crystal & symmetry & system & functional & remark & defect formation energy [eV] \\
\hline
La₂Au₃AgSi₄ & P4̄m2 & neutral oxygen interstitial, 30-atom supercell, elemental reference states & HSE06 & doubtful: it includes the strain energy of another functional's geometry & -2.1 \\
V₂MoSi & P4₂/mmc & neutral vacant silicon site, 32-atom supercell, elemental reference states & r²SCAN & - & 5.4 \\
Pt₃NiCuAl₇ & Amm2 & neutral vacant aluminum site (site 3 of 5), 24-atom supercell, elemental reference states & r2SCAN+SOC & doubtful: it includes the strain energy of another functional's geometry & 3.4 \\
Ag₂Te₂Se & P1̄ & neutral vacant tellurium site (3-fold site), 30-atom supercell, elemental reference states & HSE06 & doubtful: it includes the strain energy of another functional's geometry & 0.6 \\
Ga5Al3N6As2 & P3m1 & neutral N vacancy (site 3 of 6), 48-atom cell, from the pure elements & LDA & doubtful: it includes the strain energy of another functional's geometry & 1.4 \\
BaNb₂O₆ & C2/m & neutral vacant niobium site, 27-atom supercell, elemental reference states & PBEsol & doubtful: the cell isn't fully relaxed & 12.7 \\
HfTi₂SiO₈ & P2/m & neutral silicon-on-titanium antisite, 48-atom supercell, elemental reference states & SevenNet-l3i5 (machine-learned potential) & - & 1.8 \\
Zr5TiZn6 & Cmmm & neutral Zr vacancy (site 3 of 3), 36-atom cell, from the pure elements & r²SCAN & - & 2.2 \\
MgZn₅O₆ & P2 & neutral vacant oxygen site (next to 4 Zn), 24-atom supercell, elemental reference states & SevenNet-l3i5 (machine-learned potential) & - & 4.1 \\
HfZrCSb & P3̄m1 & neutral vacant hafnium site, 32-atom supercell, elemental reference states & HSE06 & doubtful: it includes the strain energy of another functional's geometry & 4.0 \\
Ga₂Al₅As₇ & Imm2 & neutral aluminum self-interstitial, 28-atom supercell, elemental reference states & LDA & doubtful: it includes the strain energy of another functional's geometry & 2.8 \\
ZnCr₂Te₄ & Fd3̄m & neutral vacant zinc site, 28-atom supercell, elemental reference states & r2SCAN+rVV10 & - & 1.3 \\
Sn₈Ge₇Si & P3m1 & neutral tin self-interstitial, 48-atom supercell, elemental reference states & vdW-DF3-opt2 & doubtful: it includes the strain energy of another functional's geometry & 1.2 \\
Zr₄RuPd & P4/mmm & neutral vacant palladium site, 24-atom supercell, elemental reference states & HSE06 & doubtful: it includes the strain energy of another functional's geometry & 2.5 \\
HfZr₃CN₃ & Pm3̄m & neutral vacant nitrogen site, 32-atom supercell, elemental reference states & r²SCAN & - & 3.8 \\
Cu₆TaVTe₈ & P4̄m2 & neutral tantalum-on-tellurium antisite (next to 3 Cu and 1 Ta), 32-atom supercell, elemental reference states & PET-OMat-S (machine-learned potential) & - & 5.0 \\
Sr₂Au₃Sn₄Ge & P4̄m2 & neutral gold self-interstitial, 30-atom supercell, elemental reference states & PBEsol & - & 0.9 \\
Mo₃Zn & Pm3̄n & neutral hydrogen interstitial, Mo-rich environment, 32 atoms per supercell & vdW-DF2 & doubtful: it includes the strain energy of another functional's geometry & 0.7 \\
Bi4Sb2Se3Te6 & P3m1 & neutral Bi vacancy (site 1 of 4), 45-atom cell, from the pure elements & LDA & doubtful: it includes the strain energy of another functional's geometry & 3.0 \\
Fe₁₁Ge₅ & Pm3̄m & neutral vacant germanium site (site 1 of 3), Ge-rich environment, 32 atoms per supercell & PBEsol & - & 1.1 \\
Sb2SeTe2 & - & neutral Te-on-Sb antisite (next to 2 Se and 4 Te) in a sheet, 20-atom cell, from the pure elements & LDA & doubtful: it includes the strain energy of another functional's geometry & 1.0 \\
La₂Pt₃Zn₄In & P4̄m2 & neutral lanthanum self-interstitial, 30-atom supercell, elemental reference states & PBEsol & - & 2.9 \\
Mg₅Zn₃O₈ & P3m1 & neutral vacant magnesium site (site 2 of 5), 48-atom supercell, elemental reference states & PBEsol & doubtful & 8.1 \\
BaLaNO & Pmc2₁ & neutral nitrogen self-interstitial, 32-atom supercell, elemental reference states & MACE-MPA-0 (machine-learned potential) & doubtful: it relaxed to a cell whose proportions differ from the given one's by over 8% & 0.0 \\